Simulation summary

SevenNet-l3i5 (machine-learned potential) predicts that Ti4Ta5HfSi6 (Amm2, No. 38) has a formation energy per atom of -0.73 eV atom⁻¹.

GW (G0W0 from PBE) predicts that ordered Sc0.5Al0.5YN2 (P-42m, No. 111) has a calculated energy band gap of 1.70 eV.

GGA-PBEsol predicts that Fe3VN (P4/mmm, No. 123) (-0.5% biaxial strain in the (110) plane) (remark: doubtful) has an average DOS within approximately ±0.2 eV of the Fermi level of 0.942 states/eV per atom, a spin polarisation in the vicinity of the Fermi level of -5.70 %, a largest local magnetic moment (spin contribution) of 2.220 μB, an energy relative to the unstrained structure of 0.814 meV atom⁻¹ and a mean biaxial stress (tension positive) of -2.598 GPa.

RPBE gives Ti2PbBaO6 (P4/mmm, No. 123) (remark: doubtful) a me* of 0.67 m_0.

GGA-PBE gives fcc ruthenium metal an average DOS within approximately ±0.2 eV of the Fermi level of 1.102 states/eV per atom, a mean Fermi velocity ⟨vF⟩ of 6.739 10⁵ m/s, a modulus of rigidity (Hill average) of 182.9 GPa, a Young's modulus E in the Hill approximation of 458.3 GPa, an elastic constant C11 of 470.4 GPa and an elastic constant C12 of 228.4 GPa. In the lab, Ru (P63/mmc) shows a shear modulus of 172.6 GPa. In the lab, Ru (hcp, P63/mmc) shows a Young's modulus of 414 GPa (293 K, static).

DFT-LDA predicts that In3Pd5 (Pbam, No. 55) has an average DOS within approximately ±0.4 eV of the Fermi level of 0.345 states/eV per atom.

PET-MAD-S 1.6 (machine-learned potential) gives Ti2Nb2CN3 (Cmmm, No. 65) a modulus of rigidity (Hill average) of 137.6 GPa, a Young's modulus E in the Hill approximation of 354.5 GPa, a Poisson's ratio from the Hill-averaged bulk and shear moduli of 0.288, a longitudinal wave velocity of the polycrystalline aggregate of 8.306 km s⁻¹, a S-wave velocity of the polycrystalline material of 4.531 km s⁻¹ and a Debye characteristic temperature from elastic data of 689.4 K.

PET-MAD-S 1.6+D3(BJ) (machine-learned potential) predicts that MgGeN2 (magnesium germanium nitride) (P3m1, No. 156) has a bulk modulus K of 140 GPa.